Calculations on a S–Ta defect pair (S_{O}–Ta_{Hf}) in monoclinic HfO₂ (P2₁/c) (charge 0, spin 1/2, on the O site with 3 Hf at a mean 2.08 Å, about C1 symmetry, nucleus: O with 2 Hf at 2.06 to 2.08 Å and 1 Ta at 2.10 Å, 2.1 Å from the atom with the most spin) with DFT-HSE06 (remark: the sign means little, as η is near 1) yield an electric quadrupole interaction constant eQV_zz/h of O-17 of -2.36 MHz and a η_Q of 0.99.